Computed values

## Al4MgCoO8 (F-43m)
AM05 results
remark: doubtful: it includes the strain energy of another functional's geometry
formation energy: -2.6 eV per atom

## Ga2In2N3As (R3m)
LAK results
remark: doubtful: it includes the strain energy of another functional's geometry
formation energy: -0.2 eV per atom

## TaSi (Pnma)
LDA results
remark: doubtful: it includes the strain energy of another functional's geometry
formation energy: -0.4 eV per atom

## TiHfPb2O6 (Fm-3m)
GGA-PBE results
remark: doubtful: it includes the strain energy of another functional's geometry
formation energy: -2.4 eV per atom

## GaAlO3 (R3c)
AM05 results
formation energy: -2.4 eV per atom

## Fe2Pt (P-3m1)
AM05 results
formation energy: 0.0 eV per atom

## Hg3K2Ge2S8 (C2)
r2SCAN+D3(BJ) results
remark: doubtful: it includes the strain energy of another functional's geometry
formation energy: -0.7 eV per atom

## Cu3MgS4 (P4mm)
PET-OMat-S (machine-learned potential) results
remark: doubtful: it includes the strain energy of another functional's geometry
formation energy: -0.2 eV per atom

## CP2 (Pa-3)
GGA-PBEsol results
formation energy: 1.3 eV per atom

## KCsS (F-43m)
LDA results
formation energy: -1.1 eV per atom

## NbP (Fm-3m)
PW91 results
formation energy: -0.7 eV per atom

## ordered ZnS0.5Se0.5 (P3m1)
BLYP results
formation energy: -0.8 eV per atom

## SnZn2SiO6 (P2_1/c)
LDA results
remark: doubtful: it includes the strain energy of another functional's geometry
formation energy: -2.1 eV per atom

## ordered RuGe0.5Si0.5 (Pmn2_1)
MS2 results
remark: doubtful: it includes the strain energy of another functional's geometry
formation energy: -0.4 eV per atom

## In3GaSe2S2 (P3m1)
r2SCAN+rVV10 results
remark: doubtful: it includes the strain energy of another functional's geometry
formation energy: -0.7 eV per atom

## CuZnAlAs2 (Pmmm)
r²SCAN results
formation energy: 0.1 eV per atom

## ordered Sn0.5Ge1.5Pb (I-4m2)
r²SCAN results
remark: doubtful: it includes the strain energy of another functional's geometry
formation energy: 0.2 eV per atom

## Hf4Hg3SnO12 (Im-3)
MACE-MPA-0 (machine-learned potential) results
formation energy: -2.4 eV per atom

## Ga2BaH2 (P-3m1)
LAK results
remark: doubtful: it includes the strain energy of another functional's geometry
formation energy: -0.5 eV per atom

## Sc2AlTiO6 (R32)
GGA-PBE results
formation energy: -3.0 eV per atom

## InLi (R-3m)
LDA results
formation energy: -0.2 eV per atom

## Au2PbSe4 (I4_1/a)
MACE-MPA-0 (machine-learned potential) results
formation energy: -0.2 eV per atom

## GeSb2Te4 (R3m)
rVV10 results
formation energy: -0.1 eV per atom
lab value: GeSb2Te4 (phase not stated): formation enthalpy = -92 kJ/mol

## SnZr3Ba4O12 (P4/mmm)
MACE-MPA-0 (machine-learned potential) results
formation energy: -3.1 eV per atom

## TiScAl2O6 (R3)
GGA-PBEsol results
formation energy: -3.1 eV per atom

## GaMn3Li2O6 (C2)
PBE+U results
formation energy: -2.1 eV per atom

## Eu3Pd4In4 (I-43m)
GGA-PBEsol results
formation energy: -0.6 eV per atom

## CaSrFeBiO6 (F-43m)
GGA-PBEsol results
remark: not the ground state
formation energy: -1.9 eV per atom

## TiHfSr2O6 (P4/mmm)
r²SCAN results
remark: doubtful
formation energy: -3.6 eV per atom

## BeHg2S2Se (I-4m2)
GGA-PBEsol results
formation energy: -0.4 eV per atom

## ZnMg6Se7 (R-3m)
GGA-PBE results
formation energy: -1.1 eV per atom

## Pd4Ba2PSb3 (P4mm)
GGA-PBE results
formation energy: -0.7 eV per atom